Calculations on a C atom (in C4H12N2Sn; bonded to 3 H and N; C-N 1.46 Å; one of 3 alike) of the adsorbed product of the step O-Sn(NMe2)3* + H → O-Sn(NMe2)2* + HNMe2 (earlier: Sn(NMe2)4 binds at O-H and loses NMe2 as HNMe2) on (101) surface of α-cristobalite SiO2 with a single-silanol density of 4.9 nm⁻² (surface coverage 0.61 nm⁻²) with HSE06 ΔSCF on r2SCAN+rVV10 geometries (remark: its lab check passed, but had no case like this; the product may have lower forms) yield a C 1s BE (vs. E_vac of the adsorbate-free surface, one-point calibration to experiment) of 291.38 eV.
With PBEsol ΔSCF on r2SCAN+rVV10 geometries, we obtain for a C atom (bonded to H, 2 C and Ru; one of 5 alike) of intact adsorbed (2,4-dimethylpentadienyl)(ethylcyclopentadienyl)ruthenium on hydroxylated (-111) surface of monoclinic HfO2 with 2.3 terminal and 2.3 bridging OH groups per nm² (surface coverage 0.76 nm⁻²) (remark: its lab check passed, but had no case like this) a C 1s BE (vs. E_vac of the adsorbate-free surface, one-point calibration to experiment) of 289.95 eV.
With PBEsol ΔSCF on r2SCAN+rVV10 geometries, we obtain for a C atom (in C8H10O2Ru; bonded to 3 H and C; one of 2 alike) of reacted tricarbonyl(2,3-dimethylbutadiene)ruthenium (split into C8H10O2Ru (on Mo) and CO (on Mo)) on pristine molybdenum (110) substrate (surface coverage 0.89 nm⁻²) (remark: its lab check passed, but had no case like this; other products may be lower; the hole is probably overscreened in this small cell; a charge-transfer final state, so the main line may lie higher) a BE(C 1s) relative to the Fermi edge with single-line experimental calibration of 285.01 eV.
With r2SCAN ΔSCF on r2SCAN+rVV10 geometries, we obtain for a C atom (in C6H17N2OZr; bonded to 3 H and C; one of 2 alike) of the adsorbed product of the step O-Zr(NEtMe)3* + H2O → O-Zr(NEtMe)2(OH)* + HNEtMe (earlier: Zr(NEtMe)4 binds at O-H and loses NEtMe as HNEtMe) on amorphous InGaZnO4 with a surface OH density of 6.9 nm⁻² (surface coverage 0.86 nm⁻²) (remark: its lab check passed, but had no case like this; one small patch, and a learned potential made the glass; the surface is metastable, as it has a lower form; the product may have lower forms) a C 1s BE (vs. E_vac of the adsorbate-free surface, one-point calibration to experiment) of 289.65 eV.
Calculations on a C atom (bonded to 3 H and S) of intact adsorbed MeSH on pristine ruthenium (0001) substrate (surface coverage 0.99 nm⁻²) with PBEsol ΔSCF on r2SCAN+rVV10 geometries (remark: its lab check passed, but had no case like this; at best metastable, as a reacted form is lower) yield a BE(C 1s) relative to the Fermi edge with single-line experimental calibration of 284.90 eV.
With RPBE ΔSCF on r2SCAN+rVV10 geometries, we obtain for a C atom (bonded to 3 H and N; one of 6 alike) of intact adsorbed ZrCp(NMe2)3 on pristine TiN(100) (surface coverage 0.86 nm⁻²) (remark: its lab check passed, but had no case like this) a BE(C 1s) relative to the Fermi edge with single-line experimental calibration of 286.19 eV.
Calculations on a C atom (bonded to H and 3 F) of intact adsorbed CHF3 on amorphous Al2O3 surface with F at an areal density of 7.2 atoms/nm² (surface coverage 0.90 nm⁻²) with r2SCAN ΔSCF on r2SCAN+rVV10 geometries (remark: its lab check passed, but had no case like this; one small patch, and a learned potential made the glass; the surface is metastable, as it has a lower form; less sure, as electrons probably drifted into a level that the hole pulls down) yield a C 1s BE (vs. E_vac of the adsorbate-free surface, one-point calibration to experiment) of 299.30 eV.
Calculations on a C atom (in C4H12NSi; bonded to 2 H, N and C; one of 2 alike) of the adsorbed product of the step O-H* + SiH2(NEt2)2 → O-SiH2(NEt2)* + HNEt2 on hydroxylated m-ZrO2(-111) slab with 4.5 bridge-bonded OH per nm² of surface (surface coverage 0.75 nm⁻²) with PBEsol ΔSCF on r2SCAN+rVV10 geometries (remark: its lab check passed, but had no case like this; the product may have lower forms) yield a C 1s BE (vs. E_vac of the adsorbate-free surface, one-point calibration to experiment) of 290.68 eV.
Calculations on a C atom (bonded to 2 H and 2 C; one of 3 alike) of gaseous tris(ethylcyclopentadienyl)yttrium (Y(EtCp)3) (isolated molecule) with RPBE ΔSCF on r2SCAN+rVV10 geometries (remark: its lab check passed, but lacked some of these elements) yield a C 1s XPS binding energy on the vacuum scale with single-line experimental calibration of 290.41 eV and a C 1s BE shift from C with 4 bonded H neighbors in CH4 vapor of -0.43 eV.
With RPBE ΔSCF on r2SCAN+rVV10 geometries, we obtain for a C atom (bonded to 3 H and N; one of 2 alike) of gaseous 1,1-dimethylhydrazine (Me2NNH2) (isolated, in vacuum) a C 1s XPS binding energy on the vacuum scale with single-line experimental calibration of 291.22 eV and a C 1s BE shift from C with 4 bonded H neighbors in CH4 vapor of 0.38 eV.
Calculations on a C atom (bonded to 3 H and C) of intact adsorbed C2H6 on bare, unpassivated (001) surface of the C54 polymorph of TiSi2 (surface coverage 0.64 nm⁻²) with r2SCAN ΔSCF on r2SCAN+rVV10 geometries (remark: its lab check passed, but had no case like this; the thin slab distorts; the surface is metastable, as it has a lower form) yield a BE(C 1s) relative to the Fermi edge with single-line experimental calibration of 285.58 eV.
With r2SCAN ΔSCF on r2SCAN+rVV10 geometries, we obtain for a C atom (in CO; bonded to O, and to Co of the surface) of reacted W(CO)6 (split into C5O5W (on Co) and CO (on Co)) on pristine cobalt (0001) substrate (surface coverage 1.19 nm⁻²) (remark: its lab check passed, but had no case like this; other products may be lower) a BE(C 1s) relative to the Fermi edge with single-line experimental calibration of 285.72 eV.
Calculations on a C atom (bonded to 2 C and O, and to Ru of the surface; one of 2 alike) of intact adsorbed acetylacetone (enol) on pristine RuAl(110) (surface coverage 1.00 nm⁻²) with PBEsol ΔSCF on r2SCAN+rVV10 geometries (remark: its lab check passed, but had no case like this) yield a BE(C 1s) relative to the Fermi edge with single-line experimental calibration of 286.00 eV.
Calculations on a C atom (in C2H5O; bonded to 3 H and C) of reacted EtOH (split into C2H5O (on Si) and H (on N)) on bare β-Si3N4(0001) (coverage 0.67 per nm²) with HSE06 ΔSCF on r2SCAN+rVV10 geometries (remark: its lab check passed, but had no case like this; the surface is metastable, as it has a lower form; other products may be lower) yield a C 1s BE (vs. E_vac of the adsorbate-free surface, one-point calibration to experiment) of 289.95 eV.
With r2SCAN ΔSCF on r2SCAN+rVV10 geometries, we obtain for a C atom (bonded to O and W; one of 4 alike) of intact adsorbed W(CO)6 on bare Ir(111) (coverage 0.98 per nm²) (remark: its lab check passed, but had no case like this; at best metastable, as a reacted form is lower) a BE(C 1s) relative to the Fermi edge with single-line experimental calibration of 285.95 eV.
With RPBE ΔSCF on r2SCAN+rVV10 geometries, we obtain for a C atom (in C2H6Al; bonded to 2 H and Al, and to Si of the surface) of reacted AlMe3 (split into C2H6Al (on Ni and Si) and CH3 (on Si)) on clean NiSi(010) surface (indexed in Pnma with b as the shortest axis) (surface coverage 0.89 nm⁻²) (remark: its lab check passed, but had no case like this; the thin slab distorts; the surface is metastable, as it has a lower form; other products may be lower) a BE(C 1s) relative to the Fermi edge with single-line experimental calibration of 282.47 eV.